Simulation summary

Task: estimate the DFT (r2SCAN) result for interstitial Pt (Pt_i) diffusion in tungsten monocarbide (WC) in P-6m2 (remark: not checked against measurements).
Answer: in-plane migration barrier, (001) plane 1.83 eV, upper bound on the 3D migration barrier 3.77 eV, formation energy of the highest transition state for Pt migration, referenced to bulk Pt 13.81 eV, ΔE (true interstitial − most stable form, on a host atom's site) 0.22 eV and migration barrier for purely interstitial diffusion, without occupying a host lattice site 3.92 eV